Calculated properties

Task: estimate the r2SCAN+rVV10 result for the band of the rock of CH3 bonded to two Ru (the lower in wavenumber of 2 such; one mode per cell) at the reacting site after the step AlMe3 → AlMe2* + Me* on bare ruthenium (0001) substrate (in-plane cell area of 1.0 nm²) (remark: such values missed their lab check in r2SCAN+rVV10; the product may have lower forms).
Answer: wave number (harmonic) 642 1/cm and harmonic frequency with H replaced by D 483 1/cm

Task: estimate the PBEsol on r2SCAN geometries result for a rhodium-for-nitrogen substitution in HfN (Fm-3m, No. 225) (remark: not checked against measurements).
Answer: E_sol(Rh) vs. bulk Rh and N2 6.35 eV

Q: What does ωB97X-D3(BJ) give for the transition state for the gas-phase protolysis reaction GaH2(CH3) + H2 → GaH3 + CH4 (on the singlet potential energy surface)?
A: The bond-breaking Ga···C distance is 2.19 Å, the order of the breaking gallium-carbon bond from Mayer analysis is 0.61, the length of the H-H bond being cleaved is 1.07 Å, the MBO(H–H) for the bond being broken is 0.38, the d(Ga–H) of the forming bond is 1.76 Å and the BO_Mayer(Ga–H) of the forming bond is 0.49.

Q: What does r2SCAN+rVV10 give for the band of the Si-O stretch of OH bonded to Ru and Si (one mode per cell) at the reacting site after the step O-H* + Ru(EtCp)(dmpd) → O-Ru(EtCp)* + Hdmpd (dmpd = 2,4-dimethylpentadienyl) on Q³ α-cristobalite SiO2(101) surface (4.9 SiOH nm⁻²) (in-plane cell area of 1.6 nm²) (remark: the product may have lower forms)?
A: The average bond length for the stretching mode is 1.660 Å, the Cartesian spring constant between the bonded atoms along the internuclear axis is 21.0 eV/Å² and the participation of the named motion in the band is 66 %.

Q: What does optB88-vdW//rev-vdW-DF2 give for the reaction Zr(MeCp)2* → Zr(cyclo[C(CH3)CHCCHCH])(MeCp)* + H* on Al-terminated D023-ZrAl3(110) (remark: this method puts whole depositions too far uphill; an adsorbate's ring lies on the surface, and has nearly left its metal)?
A: The energy change of the surface reaction, each species adsorbed on its own is -0.35 eV.

Task: estimate the RPBE ΔSCF on r2SCAN+rVV10 geometries result for a Cl atom (in Cl4W; bonded to W, and to Ti of the surface; one of 4 alike) of the adsorbed product of the step WCl5 → WCl4* + Cl* on clean TiN(100) (θ = 0.86 nm⁻²) (remark: not checked against measurements; may be in another magnetic state; the product may have lower forms).
Answer: ΔBE(Cl 2p3/2) vs. Cl bonded to H in HCl(g) (adsorbate-free surface work function Φ added) -5.62 eV

Q: What does detailed balance with unit sticking on r2SCAN+rVV10//rev-vdW-DF2 give for Al(CH3)2F adsorbed on the Pt(111) surface (remark: the same calculation in rev-vdW-DF2 missed its lab check on binding energies; a bond is so stretched that an adsorbate may be little more than its pieces)?
A: The log₁₀ of the desorption rate coefficient in s⁻¹ at 200 °C is -11.8, the log₁₀ of the desorption rate coefficient in s⁻¹ at 300 °C is -6.6 and the log₁₀ of the desorption rate coefficient in s⁻¹ at 400 °C is -2.9.

Q: What does B3LYP-D4/C-PCM give for the third intermediate in the aqueous cleavage of the Si-N bond of Si(NHSiH3)(OH)2-NHSiH3 (a cluster model of silicon nitride) by HF with H3O⁺ (3 further explicit waters, etchant at 1 mol/L, its parts already together, associative path; at this point: adduct)?
A: The length of the Si–N bond to the leaving group is 1.967 Å, the new Si–F bond length is 1.637 Å and the bond angle between the newly attached and departing groups is 87 °.